At the DFT (r2SCAN) level, antipolar orthorhombic ZrO2 (Pbca) with 6.25 cat.% La, 6.25 cat.% Y and charge-compensating oxygen vacancies (3.12% of O sites) (stress-free, Zr28La2Y2O62 SQS supercell, one configuration) (remark: not checked against measurements) shows a short lattice constant of the pseudocubic cell of 5.150 angstrom, an intermediate pseudocubic lattice constant of 5.164 angstrom and a largest pseudocubic lattice parameter of 5.276 angstrom.